At the r²SCAN level, TbCl₂F (No. 15) shows a constant-volume specific heat (Cv, 298 K) of 0.369 J/g·K. At the r²SCAN level, CrAl₂S₄ (No. 2) shows a constant-volume specific heat (Cv, 298 K) of 0.650 J/g·K. At the r²SCAN level, strontium orthoborate (No. 167) shows a constant-volume specific heat (Cv, 298 K) of 0.502 J/g·K. At the r²SCAN level, bismuth octaborate (No. 4) shows a constant-volume specific heat (Cv, 298 K) of 0.458 J/g·K.